Calculated properties

Ti3AlC(001)/m-HfO2(001)/Ti3AlC(001) stack, Al atom (bonded to 1 O at 1.86 Å and 6 Ti at 2.73 to 3.18 Å; 2.8 Å from the defect's centre; in the electrode's outer plane) at Si on Ti's site (in the electrode's outer plane) in a stack by PBEsol ΔSCF on r2SCAN geometries (remark: atoms' shifts narrowly missed their lab check; one small model of the interface; atoms move off their sites; the stack's own moments are left out; the frozen core made Al's shifts 12% off in test molecules) => ΔBE (Al 2p, same atom, with defect minus without) 0.71 eV, initial-state contribution to the Al 2p core-level shift relative to the same atom without the defect 0.50 eV, final-state term of ΔE_B(Al 2p) relative to the same atom in the defect-free model 0.21 eV
amorphous ZrO2 on amorphous Al2O3, Al atom (bonded to 4 O at 1.77 to 1.87 Å and 1 Al at 2.80 Å; 1.9 Å from the defect's centre; 3.8 Å into the amorphous Al2O3 from the interface) at an O vacancy (charge 0; 4.2 Å into the amorphous Al2O3 from the interface) in a stack by r2SCAN ΔSCF on HSE06 geometries (remark: atoms' shifts narrowly missed their lab check; one small model of the interface; the frozen core made Al's shifts 12% off in test molecules) => Al 2p XPS peak shift toward higher binding energy from the average position inside the amorphous Al2O3 before the defect is introduced -0.55 eV